At the DFT (PBEsol) level, a neutral Al vacancy in TiAl [P-6m2] (36-atom cell) shows an average nearest-neighbor outward relaxation at the defect site of 0.010 Å and a maximum host-atom displacement of 0.018 Å. At the DFT-LDA level, a neutral O vacancy (next to 3 Mg and 1 Zn) in MgZnO2 [C2/m] (32-atom cell) shows an average nearest-neighbor outward relaxation at the defect site of -0.046 Å and a maximum host-atom displacement of 0.280 Å. At the DFT (PBEsol) level, the neutral point defect V_Mo (site 1 of 2) in MoP [#194] (32-atom supercell) shows an average nearest-neighbor outward relaxation at the defect site of -0.083 Å and a maximum host-atom displacement of 0.085 Å. At the DFT-LDA level, the neutral point defect V_Lu in Lu₂CdS₄ thiospinel (28-atom supercell) shows an average nearest-neighbor outward relaxation at the defect site of 0.018 Å and a maximum host-atom displacement of 0.162 Å. At the DFT (PBEsol) level, the neutral point defect V_O (next to 1 Ge and 2 Ti) in TiGeO₄ [#65] (24-atom supercell) shows an average nearest-neighbor outward relaxation at the defect site of -0.149 Å and a maximum host-atom displacement of 0.692 Å. According to DFT (PBEsol), the neutral point defect V_Si (next to 9 Si, 3 Ti and 2 W) in TiWSi₄ [#22] (36-atom supercell) has an average nearest-neighbor outward relaxation at the defect site of -0.044 Å and a maximum host-atom displacement of 0.169 Å. According to DFT (PBEsol), a neutral O vacancy in NiO [R-3m] (28-atom cell) has an average nearest-neighbor outward relaxation at the defect site of -0.124 Å and a maximum host-atom displacement of 0.129 Å. At the DFT (PBE) level, the neutral point defect V_Li (site 1 of 4) in Li₄SiO₄ [#2] (54-atom supercell) shows an average nearest-neighbor outward relaxation at the defect site of 0.198 Å and a maximum host-atom displacement of 0.260 Å. According to DFT (PBEsol), a neutral Mg vacancy (8-fold site) in Mg3Li2Au [P-3m1] (36-atom cell) has an average nearest-neighbor outward relaxation at the defect site of -0.397 Å and a maximum host-atom displacement of 0.543 Å. According to DFT (PBEsol), the neutral point defect V_Se in Zn₃S₂Se [#156] (24-atom supercell) has an average nearest-neighbor outward relaxation at the defect site of -0.245 Å and a maximum host-atom displacement of 0.456 Å. At the DFT (PBEsol) level, the neutral point defect V_Hf in HfZrO₄ [#88] (24-atom supercell) shows an average nearest-neighbor outward relaxation at the defect site of 0.137 Å and a maximum host-atom displacement of 0.184 Å. At the DFT (PBEsol) level, a neutral Pd-on-Ni antisite in PdNiSi4 [R-3m] (24-atom cell) shows an average nearest-neighbor outward relaxation at the defect site of 0.085 Å and a maximum host-atom displacement of 0.099 Å. According to r2SCAN meta-GGA, the neutral point defect V_Na (14-fold site) in NaPt₃B [#191] (30-atom supercell) has an average nearest-neighbor outward relaxation at the defect site of -0.050 Å and a maximum host-atom displacement of 0.428 Å. According to r2SCAN meta-GGA, the neutral point defect V_Ta in TaWC [#156] (27-atom supercell) has an average nearest-neighbor outward relaxation at the defect site of 0.030 Å and a maximum host-atom displacement of 0.078 Å. According to DFT (PBEsol), the neutral point defect V_Ni in Ni₂CuZn [#225] (32-atom supercell) has an average nearest-neighbor outward relaxation at the defect site of -0.094 Å and a maximum host-atom displacement of 0.108 Å. According to r2SCAN+D3(BJ), a neutral F vacancy (next to 4 Ba) in BaSnF4 [P4/nmm] (24-atom cell) has an average nearest-neighbor outward relaxation at the defect site of 0.084 Å and a maximum host-atom displacement of 1.047 Å. At the DFT (PBE) level, the neutral point defect Ga_As (site 3 of 3) in Ga₆PAs₃Sb₂ [#1] (24-atom supercell) shows an average nearest-neighbor outward relaxation at the defect site of -0.026 Å and a maximum host-atom displacement of 0.116 Å. At the rev-vdW-DF2 level, a neutral S vacancy (site 2 of 3) in Ga4SeS3 [P3m1] (under -0.8% of biaxial strain in the (0001) plane, 32-atom cell) shows an average nearest-neighbor outward relaxation at the defect site of -0.162 Å and a maximum host-atom displacement of 0.164 Å. According to DFT (PBEsol), the neutral point defect V_Al in Sc₂GaAlO₆ [#146] (40-atom supercell) has an average nearest-neighbor outward relaxation at the defect site of 0.231 Å and a maximum host-atom displacement of 0.288 Å. According to DFT (PBEsol), the neutral point defect V_Ag in AgCuAl₂ [#47] (32-atom supercell) has an average nearest-neighbor outward relaxation at the defect site of -0.059 Å and a maximum host-atom displacement of 0.145 Å. According to rev-vdW-DF2, the neutral point defect Si_C (site 1 of 2) in SiC [#187] (36-atom supercell) has an average nearest-neighbor outward relaxation at the defect site of -0.053 Å and a maximum host-atom displacement of 0.794 Å. At the DFT (PBE) level, a neutral O vacancy (next to 6 Mg) in Mg5ZnO6 [C2/m] (36-atom cell) shows an average nearest-neighbor outward relaxation at the defect site of 0.017 Å and a maximum host-atom displacement of 0.023 Å. At the DFT (PBEsol) level, the neutral point defect Br_Cl (1-fold site) in Cs₂Ge₂Cl₃Br₃ [#8] (30-atom supercell) shows an average nearest-neighbor outward relaxation at the defect site of 0.103 Å and a maximum host-atom displacement of 0.103 Å. At the DFT (PBEsol) level, a neutral Ni vacancy in CdNiO2 [R-3m] (32-atom cell) shows an average nearest-neighbor outward relaxation at the defect site of 0.152 Å and a maximum host-atom displacement of 0.180 Å.